With r²SCAN+rVV10, we obtain for cubic ScB₁₂ a shear elastic modulus of 203 GPa and a Young's modulus of 468 GPa. Calculations on Hf₂V₂C₃ (hafnium vanadium carbide) [R3̄m] with r2SCAN yield a weighted surface energy of the Wulff shape of 1.95 J m-2, a surface area fraction of the dominant form on the equilibrium crystal shape of 68 %, a flatness of the crystal's equilibrium form of 1, an elongation of the Wulff polyhedron of 1.05, a sphericity Ψ of the equilibrium particle shape of 0.89 and a 5 nm particle formation energy of -0.532 eV per atom.